{"formula": "LiGaC", "sg": "F-43m", "xc": "r2SCAN meta-GGA", "remark": "doubtful: two programs disagree under PBEsol", "mean distance to the nearest neighbour [Å]": 2.144, "lattice constant a [Å]": 4.951, "mean distance from the Ga site to its 4 nearest neighbours [Å]": 2.144}
{"formula": "Mg6 S5 Te1", "sg": "Cm", "xc": "DFT-LDA", "mean electron mass [electron masses]": 0.23}
{"formula": "Al1 Cu1 Ir1 Pd1", "sg": "F-43m", "xc": "DFT (PBEsol)", "energy of formation [eV per atom]": -0.5}
{"formula": "C2 Nb4 S1 Se1 Te2", "sg": "Cm", "case": "(100) plane strained biaxially by +1.5%, remaining dimensions unchanged", "xc": "rVV10", "calculated band gap [eV]": 0.0}
{"formula": "Cs1 F4 Tl1 Zn1", "sg": "I4mm", "xc": "rMS-RPBEl", "calculated smallest direct gap [eV]": 4.868}
{"formula": "Al1 B2 Ga1 N4", "sg": "R3m", "case": "ε_biax = +2% in the (0001) plane", "xc": "DFT (PBEsol)", "energy relative to the unstrained cell [meV/atom]": 10.56, "mean in-plane stress, positive in tension [GPa]": 10.23}
{"formula": "Co2ZnSn", "sg": "Fm-3m", "xc": "HSE06 hybrid DFT", "density of states within about 0.2 eV of the Fermi level [states/eV per atom]": 0.508, "spin polarisation near the Fermi level [%]": -70.87, "largest spin moment on one atom [μB]": 1.792}
{"formula": "LiHfIrSn", "sg": "F-43m", "xc": "HSE06 hybrid DFT", "calculated band gap [eV]": 2.3}
{"formula": "RbMgSb", "sg": "P4/nmm", "case": "at 0.5 GPa", "xc": "DFT-LDA", "lowest optical phonon at the zone centre (negative if imaginary) [cm⁻¹]": 64.66}
{"formula": "Mg3Hg2ZnS6", "sg": "P3m1", "xc": "DFT (PBEsol)", "elastic constant C13 [GPa]": 45.03, "elastic constant C33 [GPa]": 95.30, "elastic constant C44 [GPa]": 15.74, "Poisson's ratio (Hill average)": 0.366, "longitudinal speed of sound in a polycrystal [km/s]": 4.365, "transverse speed of sound in a polycrystal [km/s]": 2.006}
{"formula": "As2 Cd1 P2 Sn2 Zn1", "sg": "C2", "case": "+2% [001] uniaxial strain", "xc": "DFT (PBEsol)", "volume [Å³ per atom]": 25}
{"formula": "Cd1 K2 Se4 Si1", "sg": "I-42m", "xc": "HSE06 hybrid DFT", "energy of formation [eV per atom]": -0.9}